Computed values

Q: What does EAM (force field) give for AgAu₃ [I4/mmm]?
A: The atomic volume is 16.8 Å3/atom.

Task: estimate the GAM result for CuMnSc₂Si₄ [Amm2] (cell parameters taken from Sc₂MnCuGa₄).
Answer: calculated energy band gap 0.00 eV